SiCl2 on the bare p(2×2)-reconstructed Si(100) surface with buckled dimers, coverage 0.85 per nm², intact by ωB97M-V//r²SCAN+rVV10 (remark: the same calculation in r2SCAN+rVV10 missed its lab check; at best metastable, as a reacted form is lower in r2SCAN+rVV10) -> energy of adsorption, negative when adsorption is favorable -2.34 eV
AlMe2Cl adsorbed on hydroxylated wurtzite ZnO(10-10), with 3.0 terminal OH, 3.0 bridging OH and 3.0 H2O per nm², coverage 0.75 per nm², intact by HSE06-D3//r²SCAN+rVV10 (remark: not checked against measurements; counts from the monomer, though the vapour can be largely dimers; a bond of the surface opens) -> energy of adsorption, negative when adsorption is favorable -2.08 eV
Cu(hfac)2 adsorbed on Al-terminated θ-CuAl2(001) precovered with 3.8 CH3 per nm², 1.83 nm² cell, hfac: hexafluoroacetylacetonate by optB88-vdW//rev-vdW-DF2 (remark: the same calculation in rev-vdW-DF2 missed its lab check on clean surfaces; the surface itself rearranges; it may split as it lands; the search may have missed a lower arrangement of the layer) -> E_ad (negative = bound) -6.23 eV
SiI3N(CH3)2(ads) on Mo5Si3(110) with Si termination by optB88-vdW//rev-vdW-DF2 (remark: the same calculation in rev-vdW-DF2 missed its lab check) -> E_ad (negative = bound) -1.12 eV, formation energy referenced to gas-phase CH4, NH3, SiH4, HI and H2 -1.89 eV
HI adsorbed on Si-terminated Mo3Si(110) by optB88-vdW//rev-vdW-DF2 (remark: the same calculation in rev-vdW-DF2 missed its lab check; some starts fell apart, so it may be short-lived) -> E_ad (negative = bound) -0.55 eV
HNEtMe adsorbed on amorphous SiO2 with 4.1 OH per nm², coverage 0.69 per nm², intact by HSE06-D3//r²SCAN+rVV10 (remark: the same calculation in r2SCAN+rVV10 missed its lab check; one small patch, and a learned potential made the glass; the surface is metastable, as it has a lower form; at best metastable, as a reacted form is lower in r2SCAN+rVV10) -> energy of adsorption, negative when adsorption is favorable -1.09 eV
CH3CH(CH3)NH2(ads) on the mixed Ni–Si termination of NiSi(010) (unit cell edges b < a < c) by RPBE//rev-vdW-DF2 (remark: the same calculation in rev-vdW-DF2 missed its lab check) -> E_ad (negative = bound) -0.67 eV, formation energy referenced to gas-phase CH4, NH3 and H2 1.90 eV
iPr-dad adsorbed on Si-terminated CoSi2(111), iPr-dad: 1,4-diisopropyl-1,4-diazabutadiene by r²SCAN+rVV10//rev-vdW-DF2 (remark: the same calculation in rev-vdW-DF2 missed its lab check) -> E_ad (negative = bound) -3.06 eV, formation energy referenced to gas-phase CH4, NH3 and H2 6.34 eV
O* on a-HfO2, OH density 6.7 nm⁻², coverage 0.84 per nm² by rev-vdW-DF2//r²SCAN+rVV10 (remark: not checked against measurements; one small patch, and a learned potential made the glass; a bond of the surface opens) -> energy of adsorption, negative when adsorption is favorable -2.89 eV, adsorption energy with respect to 1/2 O2(g) 0.19 eV
NMe3 adsorbed on bare Ge(100), with buckled dimers (p(2×2)), coverage 0.78 per nm², intact by rev-vdW-DF2//r²SCAN+rVV10 (remark: the same calculation in r2SCAN+rVV10 missed its lab check) -> energy of adsorption, negative when adsorption is favorable -1.26 eV
CO2 adspecies on the Si-terminated (011) surface of IrSi (cell axes b < a < c) by RPBE//rev-vdW-DF2 (remark: the same calculation in rev-vdW-DF2 missed its lab check) -> E_ad (negative = bound) -0.30 eV, formation energy referenced to gas-phase H2O, CH4 and H2 1.72 eV
pyridine adsorbed on hydroxylated α-Al2O3(0001), with 15.3 bridging OH per nm², coverage 0.73 per nm², intact by ωB97M-V//r²SCAN+rVV10 (remark: not checked against measurements) -> energy of adsorption, negative when adsorption is favorable -0.64 eV